Computed values

| Crystal | Case | Theory | Remark | Mean reaction energy (from zero up to this coverage) [eV] | Mean reaction energy (from 2.0 per nm² up to this coverage) [eV] |
|---|---|---|---|---|---|
| F-exchanged β-Si3N4(0001) (initially 6.0 NH2 and 6.0 NH per nm², 4.0 NH2 per nm² replaced by F) | reaction NH2(surface) + HF(g) → F(surface) + NH3(g), surface area of 1.50 nm² per cell | rev-vdW-DF2//r2SCAN+rVV10 | not checked against measurements | -0.96 | -0.92 |